Calculated properties

| Crystal | Space group | System | Functional | Remark | Result |
|---|---|---|---|---|---|
| monoclinic ZrO2 | P21/c | S on O's site, charge +2, on the O site with 3 Zr at 2.05 to 2.16 Å, atom: Zr with 6 O at 2.04 to 2.28 Å and 1 S at 2.52 Å, 2.3 Å from the defect | HSE06 ΔSCF on r2SCAN geometries | such values missed their lab check, which had only other elements | Zr 3d binding energy shift with respect to the pristine bulk 0.26 eV |
| HfZrO4 | Pc | C on O's site next to a vacancy of O, polar orthorhombic phase, Hf and Zr in alternate (001) planes, charge 0, on the O site with 2 Zr at 2.03 to 2.16 Å and 1 Hf at 2.13 Å and the O site with 2 Zr at 2.04 to 2.16 Å and 1 Hf at 2.13 Å, atom: Zr with 1 C at 2.11 Å and 5 O at 2.12 to 2.22 Å, 2.1 Å from the defect | r2SCAN ΔSCF | such values missed their lab check, which had only other elements | Zr 3d binding energy shift with respect to the pristine bulk -0.97 eV; initial-state Zr 3d binding-energy shift with respect to the pristine crystal -0.55 eV; final-state relaxation contribution to the Zr 3d BE shift from the perfect-lattice value -0.42 eV |